formula	space group	functional	unit cell dimension a [Å]	unit cell dimension c [Å]	theoretical density [g/cm^3]	mean NN distance [Å]	avg. distance from Sb to its 8 NNs [Å]
Pd5AuSb	P4/mmm	r2SCAN meta-GGA	4.042	7.323	11.81	2.685	2.627